First-principles data

Formula	Case	Method	Remark	Result
amorphous HfO2 surface bearing 6.7 OH groups per nm²	reaction O-H* + Hf(NMe2)4 → O-Hf(NMe2)3* + HNMe2 (Hf(NMe2)4 = tetrakis(dimethylamido)hafnium) at a full inhibitor layer of benzotriazole (bound by benzotriazole + OH* → C6H4N3* + H2O; 4.2 per nm²), 1.19 nm² cell, gas at 10 Pa	transition-state theory on ωB97M-V//r2SCAN+rVV10	not checked against measurements; a higher saddle may lie on the way; a surface atom is drawn up, over an unknown barrier; an unconfirmed saddle; one patch of a glass that a learned potential made; with estimated vibrations	log10 of net reaction events per site per second at 150 °C, disregarding competing reactions -36.1; log10 of net reaction events per site per second at 250 °C, disregarding competing reactions -30.3; log10 of net reaction events per site per second at 350 °C, disregarding competing reactions -26.3
amorphous SiO2 surface bearing 4.1 OH groups per nm²	reaction [C7H17NO2Si]H* + Ru(EtCp)2 → [C7H17NO2Si]Ru(EtCp)* + EtCpH (Ru(EtCp)2 = bis(ethylcyclopentadienyl)ruthenium) at a full inhibitor layer of (3-aminopropyl)triethoxysilane (bound by APTES + H* → SiC7H18NO2* + C2H6O; 1.4 per nm²), less one molecule per cell,, 1.45 nm² cell, gas at 10 Pa	transition-state theory on HSE06-D3(BJ)//r2SCAN+rVV10	not checked against measurements; an unconfirmed saddle; one patch of a glass that a learned potential made; other bonds change too; the separated products may be too high; the slab has a lower form; with estimated vibrations	log10 of net reaction events per site per second at 250 °C, disregarding competing reactions -23.7; log10 of net reaction events per site per second at 350 °C, disregarding competing reactions -20.4
pristine TiN(100)	reaction NiCp2 → C10H9Ni* + H* (by C-H scission, with the H going to the surface's N; NiCp2 = bis(cyclopentadienyl)nickel), 1.16 nm² cell	r2SCAN+rVV10	not checked against measurements	ΔE, separated reactants → adsorbed products -1.13 eV